| Formula | Symmetry | System | Functional | Remark | Energy relative to the P63/mmc phase [meV per atom] |
|---|---|---|---|---|---|
| WC-type hafnium mononitride | - | - | WC | doubtful: it includes the strain energy of another functional's geometry | 365.8 |
| R8 germanium | - | - | r²SCAN | doubtful: it includes the strain energy of another functional's geometry | 168.9 |
| 3R graphite (carbon) | - | starting from R$\bar{3}$m structure 2 | optB86b-vdW | - | 0.15 |
| orthorhombic copper monoselenide | #63 | - | LDA | doubtful: it includes the strain energy of another functional's geometry | -15.97 |
| tetragonal tin | #96 | - | PET-OMAD-S (machine-learned potential) | - | 27.06 |
| cubic Ti-Zn compound TiZn$_{2}$ | #227 | initial space group Fd-3m | LDA | doubtful: it includes the strain energy of another functional's geometry | -8.31 |
| epsilon-gallium(II) telluride | - | - | rev-vdW-DF2 | - | -0.90 |
| monoclinic InSe | C2/m | - | PBE+D3 | doubtful: it relaxed to a cell whose proportions differ from the given one's by over 8% | 0.39 |
| cubic boron nitride | #225 | - | rev-vdW-DF2 | - | 1738 |
| C15 MgZn$_{2}$ | - | initial space group Fd-3m | PET-OMAD-S (machine-learned potential) | - | 10.27 |
| Hf2N2S | P-3m1 | - | SevenNet-l3i5 (machine-learned potential) | - | 19.79 |
| Cu | I4/mmm | - | EAM (force field) | - | 40.95 |
| hexagonal ordered Mg$_{0.5}$Zn$_{0.5}$ | #187 | - | LDA | doubtful: it includes the strain energy of another functional's geometry | 91.58 |
| TiP | P-6m2 | - | MACE-MPA-0 (machine-learned potential) | - | 48.24 |
| hexagonal zirconium monoarsenide | #194 | hexagonal wurtzite as starting point | r²SCAN | doubtful: it includes the strain energy of another functional's geometry | 301.9 |
| cubic STO | #221 | - | PET-MAD-S 1.6 (machine-learned potential) | - | -41.22 |
| WC-type NbN | P-6m2 | - | MACE-MPA-0 (machine-learned potential) | - | 20.75 |
| monoclinic caesium selenide | #14 | - | PBE | - | -53.81 |
| hexagonal TiGe (titanium germanide) | #194 | hexagonal wurtzite as starting point | WC | doubtful: it includes the strain energy of another functional's geometry | 0.40 |
| beta-cuprous bromide | - | - | PBE+D3(BJ) | - | -29.41 |
| rhombohedral barium carbonate | #160 | - | PBEsol | - | -70.84 |
| Na2S | Pnma | - | PBE+D4 | - | -58.69 |
| GeC | P-6m2 | - | LDA | doubtful: it includes the strain energy of another functional's geometry | 651.9 |
| NaBeAs | P63/mmc | started as P63mc | PBEsol | doubtful: it includes the strain energy of another functional's geometry | -0.07 |